{"compound": "clean MgO(100) surface", "system": "adsorbed product of the step TiCl4 → TiCl3* + Cl*, adsorbed at an areal density of 0.71/nm²", "method": "r²SCAN on r²SCAN+rVV10 geometries", "remark": "the product may have lower forms", "shift of the vacuum level by the adsorbate (relative to the adsorbate-free surface) [eV]": 1.92}
{"compound": "Ge(100)-p(2×2) (clean, buckled dimers)", "system": "reacted GaEt3 (split into C4H10Ga (on Ge) and C2H5 (on Ge)), adsorbed at an areal density of 0.78/nm²", "method": "r²SCAN on r²SCAN+rVV10 geometries", "remark": "other products may be lower", "shift of the vacuum level by the adsorbate (relative to the adsorbate-free surface) [eV]": -0.40}
{"compound": "clean InP(110) surface", "system": "reacted SiHCl3 (split into Cl2HSi (on P) and Cl (on In)), adsorbed at an areal density of 0.68/nm²", "method": "r²SCAN on r²SCAN+rVV10 geometries", "remark": "other products may be lower", "shift of the vacuum level by the adsorbate (relative to the adsorbate-free surface) [eV]": 0.22}
{"compound": "clean m-HfO₂(1̄11)", "system": "reacted TiI4 (split into I3Ti (on Hf and O) and I (on Hf)), adsorbed at an areal density of 0.76/nm²", "method": "r²SCAN on r²SCAN+rVV10 geometries", "remark": "other products may be lower", "shift of the vacuum level by the adsorbate (relative to the adsorbate-free surface) [eV]": 0.73}
{"compound": "bare, unpassivated (0001) surface of the α polymorph of Al₂O₃", "system": "intact adsorbed InCl3, adsorbed at an areal density of 0.73/nm²", "method": "r²SCAN on r²SCAN+rVV10 geometries", "shift of the vacuum level by the adsorbate (relative to the adsorbate-free surface) [eV]": 0.11}
{"compound": "clean GaN(101̄0) surface", "system": "intact adsorbed HCOOH, adsorbed at an areal density of 1.01/nm²", "method": "r²SCAN on r²SCAN+rVV10 geometries", "remark": "at best metastable, as a reacted form is lower", "shift of the vacuum level by the adsorbate (relative to the adsorbate-free surface) [eV]": 0.68}
{"compound": "Si(100)-(2×1):H,OH with one of each on every dimer and all OH along the same edge of the row", "system": "intact adsorbed Hf(NEtMe)4, adsorbed at an areal density of 0.42/nm²", "method": "r²SCAN on r²SCAN+rVV10 geometries", "remark": "the surface is metastable, as it has a lower form; at best metastable, as a reacted form is lower", "shift of the vacuum level by the adsorbate (relative to the adsorbate-free surface) [eV]": -0.19}
{"compound": "silanol-terminated SiO₂ (α-cristobalite, (101) face) with 4.9 single ≡Si–OH sites per nm²", "system": "adsorbed product of the step O-SnMe(NMe2)2* + O3 → O-Sn(NMe2)2(OOOMe)* (earlier: SnMe(NMe2)3 binds at O-H and loses NMe2 as HNMe2), adsorbed at an areal density of 0.61/nm²", "method": "r²SCAN on r²SCAN+rVV10 geometries", "remark": "the product may have lower forms", "shift of the vacuum level by the adsorbate (relative to the adsorbate-free surface) [eV]": -0.58}
{"compound": "hydroxylated anatase TiO2(001), with 4.7 terminal OH per nm²", "system": "adsorbed product of the step O-H* + AlMe2(OiPr) → O-AlMe(OiPr)* + CH4, coverage 0.78 per nm²", "method": "r²SCAN on r²SCAN+rVV10 geometries", "remark": "the real surface's full reconstruction is left out; the product may have lower forms", "shift of the vacuum level by the adsorbate (relative to the adsorbate-free surface) [eV]": -0.25}
{"compound": "AlN(0001), with three F for every four top Al atoms", "system": "intact adsorbed PH3, coverage 1.00 per nm²", "method": "r²SCAN on r²SCAN+rVV10 geometries", "remark": "the slab has an unscreened polarization field; a bond of the surface opens", "shift of the vacuum level by the adsorbate (relative to the adsorbate-free surface) [eV]": 0.07}
{"compound": "bare zinc-blende ZnS(110)", "system": "reacted HBr (split into Br (on Zn) and H (on S)), adsorbed at an areal density of 0.82/nm²", "method": "r²SCAN on r²SCAN+rVV10 geometries", "remark": "other products may be lower", "shift of the vacuum level by the adsorbate (relative to the adsorbate-free surface) [eV]": 0.31}
{"compound": "β-Si₃N₄ (0001) facet functionalized with NH₂ at 6.0/nm² and NH at 6.0/nm²", "system": "intact adsorbed dicobalt hexacarbonyl tert-butylacetylene, adsorbed at an areal density of 0.67/nm²", "method": "r²SCAN on r²SCAN+rVV10 geometries", "shift of the vacuum level by the adsorbate (relative to the adsorbate-free surface) [eV]": 0.31}